Calculated properties

We ran ωB97X-D3(BJ) on the transition state of the gas-phase protolysis Ru(CH3)Cp(CO)2 + HBr → RuCpBr(CO)2 + CH4 (singlet path, step 2 of 2) and found that its Ru-C distance (bond that the reaction breaks) is 2.73 Å, its Ru-C Mayer bond order (bond that the reaction breaks) is 0.23, its H-Br distance (bond that the reaction breaks) is 2.61 Å, its H-Br Mayer bond order (bond that the reaction breaks) is 0.05, its Ru-Br distance (bond that the reaction forms) is 3.31 Å and its Ru-Br Mayer bond order (bond that the reaction forms) is 0.21.